crystal & space group & theory & result \\
\hline
Fr4FeSbCl12 & P4/mmm, no. 123 & r²SCAN+U+rVV10 & me* in the ab plane 1.5 m₀; electron effective mass along the c axis 4.3 m₀ \\
Rb2Ni2PdS4 & Fmmm & r²SCAN & electron effective mass along b 0.69 m₀; electron effective mass along the c axis 1.5 m₀; me* along a 3.7 m₀ \\
Ba4WN4Cl2 & P21/m, no. 11 & r²SCAN+rVV10 & electron effective mass along b 0.65 m₀; electron effective mass m* parallel to the reciprocal axis a* 0.70 m₀; electron effective mass along the c axis 1.2 m₀ \\
strontium zinc tantalate & P-3m1, no. 164 & r²SCAN & me* in the ab plane 0.76 m₀; electron effective mass along the c axis 1.2 m₀ \\
LiFeN & Pnma, no. 62 & r²SCAN & electron effective mass along the c axis 0.40 m₀; me* along a 0.90 m₀; electron effective mass along b 1.4 m₀ \\
(H3O)CdCl3 & Pnma, no. 62 & r²SCAN+rVV10 & electron effective mass along b 0.39 m₀; me* along a 0.48 m₀; electron effective mass along the c axis 0.51 m₀ \\
RbSc2Br6 & C2/m, no. 12 & r²SCAN+rVV10 & electron effective mass m* parallel to the reciprocal axis a* 2.0 m₀; electron effective mass along b 12 m₀; electron effective mass along the c axis 33 m₀ \\
K2Ni(CO3)(PO4) & P21/m, no. 11 & r²SCAN+U & electron effective mass m* parallel to the reciprocal axis a* 41 m₀ \\
Bi4MgO9 & P2/c, no. 13 & r²SCAN & me* (5° from c*) 0.76 m₀; electron m* at 5° relative to the a axis 1.0 m₀; electron effective mass along b 1.3 m₀ \\
Rb3K2TlBr6 & C2/m, no. 12 & r²SCAN+rVV10 & electron effective mass along b 0.38 m₀; electron effective mass along the c axis 0.71 m₀; electron effective mass m* parallel to the reciprocal axis a* 28 m₀ \\
RbSO4F & P-1, no. 2 & r²SCAN & electron effective mass at 12° from [111] 9.0 m₀; electron effective mass at 15° from [1−10] 18 m₀ \\
FrBi(CO3)2 & C2/c, no. 15 & r²SCAN & electron effective mass at 8° from [10−1] 2.4 m₀; electron effective mass along b 3.8 m₀; electron effective mass at 22° from [101] 3.8 m₀ \\
Ra3RhO6 & C2/m, no. 12 & r²SCAN & electron effective mass along b 1.3 m₀; electron effective mass at 8° from the c axis 2.1 m₀; effective electron mass at 8° to the a* axis 6.9 m₀ \\
Sr3S2Cl2 & C2/m & r²SCAN+rVV10 & electron effective mass along b 0.37 m₀; electron m* at 9° relative to the a axis 0.58 m₀; me* (9° from c*) 3.8 m₀ \\
ordered In0.5Al0.5F3 & C2/m, no. 12 & r²SCAN+rVV10 & electron effective mass at 6° from [101] 0.52 m₀; electron effective mass at 7° from [10−1] 0.60 m₀; electron effective mass along b 0.73 m₀ \\
Ba2AlMoO6 & C2/m, no. 12 & r²SCAN+U & me* along a 3.0 m₀; electron effective mass along b 9.4 m₀ \\
Cs5HBr4 & I4/mmm & r²SCAN+rVV10 & me* in the ab plane 0.41 m₀; electron effective mass along the c axis 3.7 m₀ \\
RbAgLa2Br8 & P2/m, no. 10 & r²SCAN+rVV10 & electron effective mass along b 17 m₀; electron effective mass at 4° from [10−1] 21 m₀ \\
Fe2PuCl8 & C2/m, no. 12 & r²SCAN+U+rVV10 & electron effective mass along the c axis 3.4 m₀ \\
BaCa2ZnO4 & Cmcm, no. 63 & r²SCAN & me* along a 0.35 m₀; electron effective mass along b 1.2 m₀; electron effective mass along the c axis 1.3 m₀ \\
CeBiBr6 & C2/m, no. 12 & r²SCAN+rVV10 & electron effective mass at 7° from [10−1] 3.7 m₀; electron effective mass at 7° from [101] 33 m₀ \\
KCr5S8 & C2/m, no. 12 & r²SCAN & electron effective mass at 23° from [101] 0.94 m₀; electron effective mass along b 2.3 m₀ \\
K2MnCl5 & I4mm, no. 107 & r²SCAN+U+rVV10 & me* in the ab plane 2.6 m₀ \\
Na3Th2NpN6 & C2/m, no. 12 & r²SCAN & electron effective mass along the c axis 13 m₀ \\
BiIn2GaS6 & C2/c & r²SCAN+rVV10 & electron effective mass at 5° from the c axis 0.39 m₀; electron effective mass along b 0.40 m₀; effective electron mass at 5° to the a* axis 2.4 m₀ \\
KAgZnS2 & Cmme & r²SCAN+rVV10 & electron effective mass along b 0.33 m₀; me* along a 0.42 m₀; electron effective mass along the c axis 0.47 m₀ \\
Ca2FeReO6 & P21/c, no. 14 & r²SCAN+U & electron effective mass along b 2.2 m₀; electron effective mass at 5° from the c axis 2.8 m₀; effective electron mass at 5° to the a* axis 4.8 m₀ \\
Au2In2SeS3 & C2, no. 5 & r²SCAN+rVV10 & me* (21° from c*) 0.14 m₀; electron effective mass along b 0.28 m₀; effective electron mass m*e (∥ [10−1]) 0.45 m₀ \\
Sr3H5At & Cmcm, no. 63 & r²SCAN & electron effective mass along b 0.43 m₀; electron effective mass along the c axis 0.57 m₀; me* along a 0.88 m₀ \\
HgP2 & P-3m1, no. 164 & r²SCAN+rVV10 & me* in the ab plane 0.092 m₀; electron effective mass along the c axis 0.35 m₀ \\
Cs2RbAlSb2 & Ibam, no. 72 & r²SCAN+rVV10 & me* along a 0.16 m₀; electron effective mass along b 0.24 m₀; electron effective mass along the c axis 0.25 m₀ \\
K3NaTh2O6 & C2/c, no. 15 & r²SCAN & me* (4° from c*) 0.52 m₀; electron mass transverse to that direction 0.49 m₀ \\